{"formula": "S substituting for O near the interface of amorphous HfO2 on single-layer MoS2", "case": "distance to interface 2 = 1.4 Å, in a-HfO2, Hf coordination number 3", "xc": "HSE06+D3(BJ)", "remark": "one site in one model; includes a wider rearrangement of the stack; its depth differs with its charge; this method missed its lab check", "E(+4/+2) − Ev, 1L-MoS2 [eV]": 0.70, "(+4/+2) transition level below the conduction band minimum of monolayer MoS2 [eV]": 1.42, "thermodynamic transition level ε(+4/+2) relative to the valence band maximum of amorphous HfO2 [eV]": 1.60, "depth of the (+4/+2) defect level below the conduction band edge of amorphous HfO2 [eV]": 3.95}
{"formula": "Si_C near the SiO2/4H-SiC polar-face interfaces (model 3)", "case": "5.8 Å into 4H-SiC from interface 2 (C face, (000-1), 4H-SiC/SiO2), site bonded to 4 Si", "xc": "HISS", "remark": "one site in one model; the same calculation in HSE06 missed its lab check", "defect effective U parameter centered on charge state +1 [eV]": 0.69}
{"formula": "CCCHCC_ad on the CoAl(110) facet terminated by both Al and Co and already bearing I adatoms at an areal density of 3.3 nm⁻²", "case": "simulation cell of 0.91 nm² in the surface plane", "xc": "rev-vdW-DF2", "total net Bader charge summed over the adsorbate atoms [e]": -2.30, "Δφ on adsorption [eV]": 0.11, "highest harmonic wavenumber of the adsorbate [cm^-1]": 3032}
{"formula": "gas-phase reaction CuCp(PH3) → CuCp + PH3", "xc": "a collision-limit estimate on r²SCAN-D4//PBE0-D3(BJ)", "remark": "not checked against measurements", "log10(k∞,max/s⁻¹) at 200 °C": -6.1, "log10(k∞,max/s⁻¹) at 300 °C": -2.0, "log10(k∞,max/s⁻¹) at 400 °C": 0.9}
{"formula": "Ir(111), with a quarter layer of O in fcc hollows (2×2)", "case": "Cl atom (bonded to Nb; Cl-Nb 2.34 Å) of intact adsorbed NbCl5, coverage 0.98 per nm²", "xc": "RPBE ΔSCF on r²SCAN+rVV10 geometries", "remark": "its lab check passed, but had no case like this; partly dissociated, with a bond stretched by over 18%; at best metastable, as a reacted form is lower; a bond of the surface opens", "Cl 2p3/2 binding energy (referenced to the Fermi level, calibrated to one measured line) [eV]": 197.39}
{"formula": "BaZrO3 perovskite (2 Na_Ba + 1 O vacancy per 8 f.u.)", "case": "lowest-energy configuration found, zero stress, Pmm2, pseudocubic axes a ≤ b ≤ c", "xc": "DFT-LDA", "remark": "not checked against measurements; the cell is polar, so this may be a frozen ferroelectric's response; its symmetry isn't settled; includes local shifts around the defects", "ionic polarisation using formal charges [μC/cm2]": 3.8}
{"formula": "monoclinic HfO2", "sg": "P2_1/c", "case": "Nb–H complex (Nb_Hf–H_i), net spin moment: 1 μB for charge +1, 0 μB for charge 0, metastable defect configuration for charge +1", "xc": "HSE06 hybrid DFT", "configuration coordinate displacement ΔQ for the +1/0 transition [amu^½ Å]": 4.72, "maximum atomic displacement between charge states +1 and 0 [Å]": 1.13}
{"formula": "Pca2_1 Hf0.5Zr0.5O2(111) ferroelectric capacitor with Ir(111) electrodes under short-circuit boundary conditions", "case": "6 cation planes thick, ordered alloy, fcc Ir strained to fit the film, abrupt single-domain model, polarization counted from cubic fluorite, with 1/2 O removed and 1/2 N added for each outermost cation at its top interface, polarized away from the top interface, planes counted from the interface that the polarization points away from", "xc": "r²SCAN+rVV10", "remark": "not checked against measurements", "layer-resolved out-of-plane cation–anion polar shift (cation layer 2) [Å]": 0.17, "layer-resolved out-of-plane cation–anion polar shift (cation layer 3) [Å]": 0.18, "layer-resolved out-of-plane cation–anion polar shift (cation layer 4) [Å]": 0.18, "layer-resolved out-of-plane cation–anion polar shift (cation layer 5) [Å]": 0.18, "layer-resolved out-of-plane cation–anion polar shift (cation layer 6) [Å]": 0.24}